DFT results

Crystal & Space group & System & Method & Remark & Result \\
\hline
MnFe2Ni3 & P4/nmm & (100) surface, 3.5 Å film & DFT (PBEsol) & - & avg. NN distance r$_{NN}$ 2.405 angstrom; z$_{max}$ − z$_{min}$ of the slab's atomic positions 2.489 angstrom; min. internuclear distance 2.358 angstrom \\
Mg$_2$Pd$_3$Sn & P$\bar{3}$m1 & (10$\bar{1}$0) surface, 11.7 Å thick & DFT (PBEsol) & - & surface energy per unit area 1.26 J/m2 \\
potassium hexabromoosmate & C2/m & (001) surface, 5.9 Å thick & r2SCAN meta-GGA & - & total magnetic moment per atom 0.22 Bohr magnetons per atom \\
Sc$_6$RuP$_2$ & P$\bar{6}$2m & (10$\bar{1}$0) surface, 6.2 Å thick & r2SCAN meta-GGA & - & surface energy per unit area 1.03 J/m2 \\
La$_3$RhSe$_2$ & - & slab cut parallel to the (001) plane, thickness ≈ 9 Å, indices referred to the ordered cell & BLYP & - & DOS near E$_F$ (about ±0.2 eV) 1.181 states/eV per atom \\
MgNiP & P4/nmm & (100) surface, 9.4 Å thick & MACE-MPA-0 (machine-learned potential) & - & surface energy per unit area 0.94 J/m2 \\
InHBr & C2/m & - & TM & doubtful: it includes the strain energy of another functional's geometry & formation energy -0.43 eV/atom \\
Cu$_3$NiTeSe$_3$ & R3m & - & DFT (PBEsol) & - & longitudinal wave velocity of the polycrystalline aggregate 2.783 km/s; speed of sound (shear waves, polycrystal) 1.488 km/s; Debye temperature derived from elastic moduli 183.0 K \\
Ru$_2$RhAl$_3$ & P4/mmm & (110) surface, 6.3 Å thick & r2SCAN+D3(BJ) & - & DOS near E$_F$ (about ±0.2 eV) 0.665 states/eV per atom \\
LuFe4Ge2 & - & (100) film, about 10 Å thick, with Sn for the outermost Ge & DFT (PBEsol) & - & DOS near E$_F$ (about ±0.2 eV) 0.801 states/eV per atom; electron spin polarization in an energy window around E$_F$ -14.29 %; maximum site-projected spin moment 2.137 μB \\
Pd$_4$Ni$_2$Pt$_3$ & Fmm2 & - & HISS & - & total magnetic moment per atom 0.57 Bohr magnetons per atom \\
U$_2$PtC$_2$ & I4/mmm & (110) surface, 4.9 Å thick & CHGNet 0.3.0 (machine-learned potential) & - & surface energy per unit area 0.95 J/m2 \\